When In₂LiPb(112) surface (space group P4/mmm, no. 123) is calculated with r2SCAN, the vacuum work function is 3.9 eV.

We ran r2SCAN on La₄O₁₉Rh₆(100) surface (space group I23, no. 197) and found that its vacuum work function is 5.5 eV.

When Ca₆N₁₄Ta₇(101̄1) surface (space group R3̄, no. 148) is calculated with r2SCAN, the vacuum work function is 2.4 eV.

We ran PBEsol on Ga₆Rh(100) surface (space group Ccce, no. 68) and found that its vacuum work function is 4.5 eV.

When B₄YZr(0001) surface (space group P6/mmm, no. 191) is calculated with r2SCAN, the vacuum work function is 3.1 eV.

We ran r2SCAN+rVV10 on a (311)-oriented surface of thallium monotelluride (TlTe) (space group Fm3̄m, no. 225) and found that its vacuum work function is 5.1 eV.

We ran PBEsol on CoH₈Ni₃(211) surface (space group Pm3̄m, no. 221) (NSP calculation) and found that its vacuum work function is 5.1 eV.

When Fe₃Ni(404̄1) surface (space group R3̄m, no. 166) is calculated with r2SCAN, the vacuum work function is 4.0 eV.

When Mn₂Si(110) surface (space group P4/nmm, no. 129) is calculated with r2SCAN, the vacuum work function is 4.4 eV.

When the (101) surface of Gd2CoOsB4 (space group P21/m) is calculated with r2SCAN, the vacuum work function is 2.3 eV.

When Si₁₀Ta₂W₃(105) surface (space group I4/mmm, no. 139) is calculated with r2SCAN+rVV10, the vacuum work function is 5.1 eV.

We ran r2SCAN on LaPt₂Sr₇(111̄) surface (space group C2/m, no. 12) and found that its vacuum work function is 2.5 eV.

When the (011) surface of CaRhIr (space group Imma) is calculated with r2SCAN, the vacuum work function is 2.5 eV.

When AcBeSi(101̄3) surface (space group P6₃/mmc, no. 194) is calculated with r2SCAN, the vacuum work function is 3.0 eV.

We ran r2SCAN on the (320) surface of Si12C13P (space group I-4) and found that its vacuum work function is 4.8 eV.

We ran r2SCAN on Al₄NiZn(001) surface (space group P4/mmm, no. 123) (NSP calculation) and found that its vacuum work function is 4.0 eV.

When Po₂SbTe₂(112̄6) surface (space group R3̄m, no. 166) is calculated with r2SCAN+rVV10, the vacuum work function is 4.6 eV.

We ran r2SCAN on the (2-1-12) surface of Ag2Al7 (space group P-31m) and found that its vacuum work function is 4.2 eV.

We ran PBEsol on ThCr2Si2-type Co₂ScSi₂(103) surface (NSP calculation) and found that its vacuum work function is 4.5 eV.

When the (0001) surface of D019 Ti3In (space group P63/mmc) is calculated with r2SCAN, the vacuum work function is 4.3 eV.

We ran r2SCAN on the (112) surface of Fe5CoB2 (space group I-4m2) and found that its vacuum work function is 5.0 eV.

When BiSe₂Ti(011̄8) surface (space group R3̄m, no. 166) is calculated with r2SCAN+rVV10, the vacuum work function is 4.5 eV.

When O₂PbSc₂(102) surface (space group I4/mmm, no. 139) is calculated with r2SCAN, the vacuum work function is 3.2 eV.

When HfSc(001) surface (space group P4/nmm, no. 129) is calculated with r2SCAN+D4, the vacuum work function is 3.4 eV.

We ran r2SCAN on C₄MoTi₂V(011̄8) surface (space group R3̄m, no. 166) and found that its vacuum work function is 4.0 eV.

We ran r2SCAN on Be₆Fe₈OsSi₉(010) surface (space group Cmmm, no. 65) (NSP calculation) and found that its vacuum work function is 4.8 eV.

When BPt₂(101) surface (space group Pnnm, no. 58) is calculated with r2SCAN, the vacuum work function is 5.5 eV.

We ran r2SCAN on the (110) surface of YMnCo4 (space group F-43m) and found that its vacuum work function is 3.5 eV.

We ran r2SCAN on B₄CaMn(010) surface (space group Pbam, no. 55) and found that its vacuum work function is 3.9 eV.

When Ge₅Nb₁₉(114) surface (space group P2/m, no. 10) is calculated with r2SCAN, the vacuum work function is 3.8 eV.

We ran r2SCAN on IPb₅Te₄(001) surface (space group I4/m, no. 87) and found that its vacuum work function is 3.4 eV.

We ran r2SCAN on Ir₃Sm₅(221) surface (space group P4/ncc, no. 130) and found that its vacuum work function is 2.8 eV.